First-principles data

tetragonal In₂Pd₅Hf (I4/mmm); r2SCAN meta-GGA; d_NN(Pd–In) 2.79 angstrom; d_NN(Hf–Pd) 2.81 angstrom; first-neighbor distance r(Pd–Pd) 2.81 angstrom
C8H8CuN6O4 (P21/c); r²SCAN+rVV10 shifted to the HSE06 gap; long-wavelength limit of the optical refractive index n_∞ 1.87; ε_∞ 3.49; refractive index at 589 nm 1.96; Δn (long-wavelength limit) 0.428; Δn at 589 nm 0.475; threshold energy for direct absorption of 1 per micrometer 2.79 eV